Simulation summary

Ca$_{2}$CoO$_{2}$Br$_{2}$ in I4/mmm was studied in r2SCAN+rVV10, where its magnetic moment equals 0.00 μB/atom.